With DFT (PBEsol), we obtain for La6MoO12 (R-3, No. 148) (+1.5% biaxial strain in the (10-10) plane) a static dielectric constant of 32.
Calculations on rhombohedral lanthanum aluminum oxide (R-3c, No. 167) (-4.5% biaxial strain in the (0001) plane, other dimensions held) with r²SCAN+D3(BJ)-ATM yield a static dielectric constant of 20. As measured, unstrained LaAlO3 (pseudocubic, R-3c) has a static permittivity of 24.